First-principles data

Within r2SCAN+rVV10, Ag₂ZnSnO₄ (Pna2₁) is found to have a volume of 14.5 Å^3/atom.

Within r2SCAN, Th3Sb (I-4) is found to have a volume of 32.0 Å^3/atom.

MgV₂O₅(SO₄) (P4/nmm) was studied in r2SCAN, where its volume equals 14.3 Å^3/atom.

Within HSE06, BaSr₂Br₅Cl (Pm) is found to have a volume of 30.8 Å^3/atom.